[r2SCAN] NaVO3 (R-3): r2SCAN high-frequency relative permittivity = 4.46
[r2SCAN] orthorhombic YZr2Co2NiSb3 (Imm2): bulk modulus = 126 GPa
[HSE06] orthorhombic MgZnB24C4 (Imm2): calculated Eg = 2.32 eV
[r2SCANh] LiVS2 (P-3m1): calculated Eg = 1.12 eV
[r2SCAN+U] monoclinic gadolinium bismuth titanium oxide Gd3BiTi4O14 (P2_1): modulus of elasticity in shear = 78 GPa, Young's modulus (Y) = 200 GPa
[r2SCAN+rVV10] K2AgAu (Pmma): bandwidth of hyperbolic dispersion = 0.00 eV, CIE 1976 a,b chroma = 9, L* = 66, color coordinate a* = 4, color coordinate b* = -8, lowest plasma energy Ep over electric-field directions = 1.41 eV
[r2SCAN] cubic AlSCl (P2_13): cell volume per atom = 25.5 A^3/atom
[HSE06] 2H-SiC (P63mc), temperature: 300: lattice thermal conductivity along the most conductive direction at 300 K from the Boltzmann transport equation with HSE06 = 554.31 W m-1 K-1, isotropic average of κl at 300 K in the absence of isotopic disorder (HSE06 Boltzmann transport calculation) = 602.37 W m-1 K-1, τ_4ph⁻¹/τ_tot⁻¹ for heat-carrying phonons at T = 300 K (HSE06, Boltzmann equation) = 1.2 %, phonon MFP at 50% of cumulative κL at 300 K from the HSE06 Boltzmann transport equation = 1121.2 nm, HSE06 lattice thermal conductivity in the a direction at 300 K from the phonon BTE = 554.31 W m-1 K-1, lattice thermal conductivity along the b axis at 300 K from the Boltzmann transport equation with HSE06 = 554.31 W m-1 K-1; vs observed: SiC (hexagonal α, P63mc): thermal conductivity = 490 W/(m K) (single crystal, in the basal plane, 298 K)
[HSEsol] trigonal AgGeS (P-3m1): heat of formation = -0.12 eV atom⁻¹
[r2SCAN+rVV10] tetragonal magnesium hafnium sulfide MgHf3S6 (I4_1/amd): calculated Eg = 0.00 eV
[r2SCAN] monoclinic Dy2GeSe (C2/c): electrical resistivity due to phonon scattering at 300 K in the direction of highest conductivity, calculated with r²SCAN = 31.32 μΩ·cm
[r2SCAN] Ga2Ge2As (I41/amd), (107) surface: work function Φ = 4.42 eV